compound	space group	system	theory	remark	result
hydroxylated (010) surface of β-Ga₂O₃ with terminal and bridging OH densities of 5.8 and 5.8 nm⁻², respectively	-	reaction O-H* + GaBr3 → O-GaBr2* + HBr (first ligand exchange), periodic surface cell, 1.37 nm²	HSE06-D3(BJ)//r2SCAN+rVV10	not checked against measurements	adsorption energy before reaction (negative if bound) -1.95 eV; reaction energy (from the separated reactants to the separated products) -0.68 eV; reaction energy (from the separated reactants to the separated products, at the best site found) -1.25 eV; reaction energy (from the separated reactants to the adsorbed products, before desorption) -1.12 eV; desorption energy of the gaseous product 0.44 eV
the reaction Rh(CH2CHCH2)3* → Rh(CH2CHCH2)2* + CH2CHCH2* on Rh(111) precovered with 1.9 CH2CHCH2 per nm²	-	1.57 nm² cell	harmonic transition-state theory on r2SCAN+rVV10//rev-vdW-DF2	the same calculation in rev-vdW-DF2 missed its lab check on clean surfaces' barriers; the barrier may be far too high, as the path may not begin at the reactant's lowest pose; any barrier to entering the layer is left out; DFT didn't follow the whole path; the slab's lower magnetic state isn't used; may be too fast, as any rise to the separated fragments isn't counted	log10 of the reaction probability per collision from the gas (300 °C, if the layer doesn't block it) 0.0
bulk CdF₂ crystal	Fm-3m	etch reaction CdF2(s) + 2 H2(g) → CdH2(g) + 2 HF(g)	RPBE//r2SCAN+rVV10	only r2SCAN+rVV10 has a lab check's verdict	overall reaction energy per atom removed 1.88 eV
rutile-type GeO₂(110) slab with 0.9 HCl per nm² adsorbed on its originally bare surface	-	1.07 nm^2 surface supercell	r2SCAN+rVV10	sensitive to the slab's thickness	mean Bader charge before the modification (surface Ge bonded to 1 Cl of the added atoms) 2.52 e; mean Bader charge after the modification (surface Ge bonded to 1 Cl of the added atoms) 2.47 e; mean length of the intact back bonds to O before the modification (surface Ge bonded to 1 Cl of the added atoms) 1.852 Å; mean length of the intact back bonds to O after the modification (surface Ge bonded to 1 Cl of the added atoms) 1.919 Å
wurtzite GaN	P63mc	Ge on Ga's site next to interstitial N, charge +1, C1 but nearly Cs symmetry, local vibrational mode: the 3rd highest of 4, mostly of atoms other than the defect's N	RPBE at r2SCAN's lattice	may lie within the host's longitudinal optical band	harmonic wavenumber 752 cm-1
hydroxylated anatase TiO2(001), with 4.7 terminal OH per nm²	-	N atom (in H3N2; bonded to H and N, and to Ti of the surface; accepting an H bond from O) of the adsorbed product of the step OH* + N2H4 → NHNH2* + H2O, coverage 0.78 per nm²	HSE06 ΔSCF on r2SCAN+rVV10 geometries	not checked against measurements; the real surface's full reconstruction is left out; the product may have lower forms	core-level N 1s binding-energy shift (relative to N bonded to 2 H and N in gaseous N2H4) -1.13 eV
S-doped Si (Fd-3m, 3.12 at.% substitutional S, 1.5×10²¹ cm⁻³)	-	periodic charge-neutral doping, pristine r2SCAN lattice constants	r2SCAN	not checked against measurements	calculated change in the band gap from the dopants' lattice strain alone -0.003 eV
(101)-oriented alpha-cristobalite SiO₂ with 4.9 Q3 Si-OH surface sites per nm²	-	band of the Si-O stretch of OH bonded to Si (the higher in wavenumber of 2 such; one mode per cell) at the reacting site before the step Hf-O-H* + SiMe3(NMe2) → Hf-O-SiMe3* + HNMe2 (earlier: HfCl4 binds at O-H and loses Cl as HCl, then H2O replaces the grafted group's Cl with OH, releasing HCl (three times)), supercell cross-section 1.6 nm²	PBEsol	not checked against measurements; rough, from few k-points	infrared intensity (per cell, summed over both in-plane directions) 110 km/mol